DFT results

As measured, unstrained TiO2 (rutile, P42/mnm) has a band gap of 3.02 eV (direct). rutile TiO2 (P42/mnm) (+4.5% shear strain between [100] and [001]) was studied in GW (G0W0@PBE), where its calculated band-gap energy equals 3.00 eV.